{"compound": "TlI", "system": "(110) film, about 15 Å thick, with In for the outermost Tl", "method": "PBEsol", "mean distance to the nearest neighbour [Å]": 3.474, "height between the outermost atoms [Å]": 11.61, "distance from a replaced site to the nearest atom of the rest of the film [Å]": 3.407}
{"compound": "WMo3S8", "space_group": "Cm", "system": "atomically thin sheet, 2 layers", "method": "PBE+D3(BJ)", "mean distance to the nearest neighbour [Å]": 2.402, "height between the outermost atoms [Å]": 9.179, "mean spacing of the layers [Å]": 6.035}
{"compound": "InGa2Bi3 (100)", "space_group": "I-4m2", "system": "7.0 Å film", "method": "PBE", "mean distance to the nearest neighbour [Å]": 2.823, "distance between the film's outermost nuclei [Å]": 5.299, "shortest distance between two atoms [Å]": 2.781}
{"compound": "Nb2CN (001)", "space_group": "Pmmn", "system": "6.3 Å film", "method": "PBEsol", "mean distance to the nearest neighbour [Å]": 2.127, "distance between the film's outermost nuclei [Å]": 4.595, "shortest distance between two atoms [Å]": 2.069}
{"compound": "PtPd3Ni2Si3", "space_group": "Amm2", "system": "(010) surface, 10.6 Å film", "method": "PBEsol", "mean distance to the nearest neighbour [Å]": 2.335, "distance between the film's outermost nuclei [Å]": 9.366, "shortest distance between two atoms [Å]": 2.273}
{"compound": "RuRhCoAl3 (010)", "space_group": "Amm2", "system": "6.2 Å film", "method": "PBEsol", "mean distance to the nearest neighbour [Å]": 2.494, "distance between the film's outermost nuclei [Å]": 4.267, "shortest distance between two atoms [Å]": 2.441}
{"compound": "rock-salt TiC (110)", "space_group": "Fm-3m", "system": "4.6 Å film", "method": "PBEsol", "mean distance to the nearest neighbour [Å]": 2.113, "distance between the film's outermost nuclei [Å]": 3.047, "shortest distance between two atoms [Å]": 2.076}
{"compound": "HfSnS2Se2", "space_group": "P2/m", "system": "sheet, 3 layers", "method": "PBE+D3(BJ)", "mean distance to the nearest neighbour [Å]": 2.600, "height between the outermost atoms [Å]": 15.35, "mean spacing of the layers [Å]": 6.027}